Computed values

Ru(0001) surface with a 1/4 ML p(2×2) oxygen adlayer in hcp hollow sites, C atom (in C2H6Al; bonded to 3 H and Al) of reacted AlMe3 (split into C2H6Al (on O and Ru) and CH3 (on Ru)), θ = 0.99 nm⁻² | RPBE ΔSCF on r²SCAN+rVV10 geometries (remark: its lab check passed, but had no case like this; other products may be lower) | C 1s core-electron binding energy (CEBE) from EF on a scale anchored to one measured line: 283.55 eV
c-silicon, H–Ag defect pair (H_i–Ag_Si), charge +1, spin 1/2, about C1 symmetry, nucleus: Si with 3 Si at 2.32 to 2.35 Å and 1 Ag at 2.52 Å, with the most spin | r²SCAN on HSE06 geometries | Voronoi spin population of the atom: 0.282 electrons
In-Ga-Zn oxide (amorphous, 2:2:1 metal atomic ratio), O atom (bonded to 2 In, 1 Ga and 1 Zn at 1.89 to 2.15 Å), quenched structure 5, no defects | r2SCAN meta-GGA (remark: such values missed their lab check; a learned potential made the glass) | C_Q(¹⁷O): -2.63 MHz | EFG asymmetry parameter η: 0.55
hexagonal gallium nitride, vacancy–Cd defect pair (v_N–Cd_Ga), M_tot = 1 μ_B at q = +1, M_tot = 0 μ_B at q = 0 | r2SCAN meta-GGA (remark: one charge is never the lowest (negative U); from an extrapolated curve; such barriers missed their lab check, and real ones can be far lower) | Marcus barrier for electron capture in charge state +1: 1.16 eV | Marcus hole-capture barrier, q = 0: 0.13 eV
reaction Mo((CH3)3CN)2Cl2(g) + CH3CH2OH(g) → Mo(s) + 2 CH3C(CH3)NH(g) + CH3CHO(g) + C2H4(g) + 2 HCl(g) | ωB97M-V with measured sublimation enthalpies (remark: this method missed its lab check) | heat of reaction at 298 K (ΔH): 2.24 eV
Pca21-phase HfO2 doped with 6.25% Y and 6.25% Sc (cation-site basis) and containing 3.12% compensating O vacancies (O-site basis), zero pressure, single Hf28Y2Sc2O62 SQS realization, uniform (no nucleation or domain walls) switching through the tetragonal phase | r²SCAN+rVV10 (remark: not checked against measurements) | polarization switching barrier: 45.0 meV per formula unit | energy of the switched state referenced to the as-built state, dopants staying on the same sites: 18.4 meV per formula unit | Psp (half the switching charge along c): 44.9 μC/cm²
a-Si2N2O slab carrying 1.7 NH2, 3.4 OH and 3.4 NH per nm² of surface, etch step (*NH)2(*O)SiF + HF(g) + H2O(g) → (*NH)(*O)SiF2 + *NH2 + H2O(g) (HF breaking the Si-N back bond, with H2O as the proton's relay), initial-state bond distances at the Si site: 1.59 Å to F, 1.64 Å to O, 1.69 and 1.71 Å to N, with the 1.71 Å bond breaking, surface cell of 1.18 nm² | r²SCAN+rVV10 (remark: one patch of a glass that a learned potential made; one site of one small amorphous model; the surface is metastable, as it has a lower form) | Si-F distance at the transition state (a bond that the reaction forms): 1.88 Å | O-H distance at the transition state (a bond that the reaction forms): 1.05 Å | N-H distance at the transition state (a bond that the reaction forms): 1.59 Å | scissile F–H bond length in the transition structure: 1.39 Å | scissile O–H bond length in the transition structure: 1.07 Å | scissile Si–N bond length in the transition structure: 1.80 Å
Si–Cl bond scission by OH⁻(aq) in the Si(SiH3)3–Cl cluster representing a halogen-etched Si surface, 3 extra explicit H2O, [etchant] = 1 M, direct route, no adduct | LC-ωPBE-D3(BJ)/SMD//B3LYP-D4 (remark: this method missed its lab check; in ωB97M-V/SMD it lies below a neighboring minimum, so is no barrier from that side) | Gibbs free energy of the transition state (Si–O formation, Si–Cl cleavage, 2 H transfers) relative to the separated reactants at 25 °C: 39.1 kJ mol⁻¹
θ-aluminum oxide, missing Al atom, charge 0, spin 3/2, on the Al site with 4 O at a mean 1.77 Å, about C2 symmetry, nucleus: Al with 6 O at 1.85 to 2.02 Å, 1.9 Å from the atom with the most spin, mean of 4 alike | r²SCAN on HSE06 geometries (remark: the ground state is unsure) | aluminum-27 nuclear quadrupole coupling eQV_zz/h: 3.22 MHz | Voronoi spin population of the atom: -0.006 electrons
step Zn(C2H5)(ad) + H(ad) → C2H6(ad) + Zn(ad) on the W (110) facet | r²SCAN+rVV10//rev-vdW-DF2 (remark: this method puts whole depositions too far uphill) | ΔEr (each adsorbed species calculated separately): 0.24 eV
Al7BN8 (Cm), C-on-Al substitution, atomically ordered alloy, substitution at the 4b Wyckoff site, 4 neighbouring N atoms, average site–N distance 1.90 Å | r²SCAN with HSE06 band edges (remark: this method missed its lab check) | q_max (stable charge states): 1 e | minimum stable charge q_min: -1 e
OH-covered monoclinic HfO2(-111) (2.3 terminal OH nm⁻², 2.3 bridging OH nm⁻²), band of the antisymmetric N-C stretch of CH3 bonded to N (mixed with the rock of CH3 bonded to N; skeletal bend at Si bonded to two C, N and O; one mode per cell) at the reacting site after the step O-H* + SiMe2(NMe2)2 → O-SiMe2(NMe2)* + HNMe2, slab model with a cell area of 1.3 nm² | r²SCAN+rVV10 (remark: such values missed their lab check in r2SCAN+rVV10; the product may have lower forms) | ω_harm: 1034 cm⁻¹
clean Si(001)-(2×1) with a subsurface Ga atom under the reaction site, reaction BH3(g) → BH2* + H* (dissociative adsorption) at the two atoms of one dimer (bare Si and bare Si), 2.36 nm² simulation cell | RPBE//r²SCAN+rVV10 (remark: not checked against measurements) | precursor-state adsorption energy before reaction (negative = bound): -1.65 eV | energy of the product relative to the separated reactants: -1.58 eV
an isolated pair of neutral V and Zn atoms, lowest electronic state found, head-on collision, by centre-of-mass energy | scalar-relativistic MP2 (remark: not checked against measurements) | closest-approach distance at 1000 eV: 0.523 Å | closest-approach distance at 3000 eV: 0.3648 Å
clean (2×1)-reconstructed Si0.75Ge0.25(001) under −1.0% epitaxial strain, matched to Si, reaction AsH3(g) → AsH2* + H* (dissociative adsorption) at the two atoms of one dimer (bare Si and bare Si), 2.36 nm² simulation cell | r²SCAN+rVV10 (remark: not checked against measurements; one random arrangement of the alloy) | precursor-state adsorption energy before reaction (negative = bound): -1.00 eV | energy of the product relative to the separated reactants: -2.45 eV
single Mo adatom on Cu(111) with 0.25 ML Ni substituted into the top layer | r²SCAN+rVV10 (remark: this method missed its lab check on metal adatoms; the added element's arrangement is assumed) | adatom adsorption energy, E_ads = E(slab+atom) − E(slab) − E(atom): -2.894 eV